When a neutral molybdenum-on-arsenic antisite defect (next to 2 Hf and 4 Mo) in As2 Hf1 Mo1 [Imm2] (36-atom cell) is calculated with WC, the electronic density of states near the Fermi level (within about 0.4 eV) is 0.342 states/eV per atom.